1. zinc-blende GaAs (F-43m), Te on As's site next to a vacancy of Ga, charge 0, spin 1, about C3v symmetry, nucleus: As with 3 Ga at 2.44 to 2.46 Å, with the most spin, mean of 3 alike: DD-PBE0 on HSE06 geometries (remark: the ground state is unsure; probably depends on the cell's size; rough, as it's sensitive to the k-mesh) ⁷⁵As nuclear quadrupole coupling constant 32.4 MHz
2. 4H-SiC (P63mc), As on Si's site next to Sc on Si's site, 4H polytype, charge +1, spin 1/2, on the hexagonal site of Si and the quasi-cubic site of Si, about Cs symmetry, nucleus: As with 4 C at 1.88 to 1.94 Å, part of the defect, 5.11 Å from the atom with the most spin: PBEsol on HSE06 geometries ⁷⁵As nuclear quadrupole coupling constant -20.1 MHz, N↑ − N↓ in the atom's Voronoi cell 0.000 electrons